Task: estimate the TASK result for Cd4HgZnSe6 (P3m1).
Answer: calculated smallest direct gap 1.250 eV

Task: estimate the PBEsol result for Y2S3 (C2/c).
Answer: lowest optical phonon at the zone centre (negative if imaginary) 98.24 cm⁻¹, mean lattice thermal conductivity at 300 K 4.294 W/(m K) and mean lattice thermal conductivity at 300 K with a single isotope of each element 4.306 W/(m K)